Sn₂TiS₆, sheet by HSE → ionization energy 7.41 eV